At the ωB97M-V/SMD//B3LYP-D4 level, the second TS of F⁻-induced Ga–N bond scission in aqueous Ga(OH)F(H2O)-NHGa(OH)2(H2O) (a molecular model of GaN) (3 further explicit waters, etchant at 1 mol/L, a path on which the metal first binds the new group; at this point: Ga-N breaks) shows a Wiberg index of the scissile Ga–N bond to the leaving group of 0.11, an IAO charge on the central Ga atom of 1.41 e and a charge of the departing N atom in the intrinsic atomic orbital basis of -0.99 e.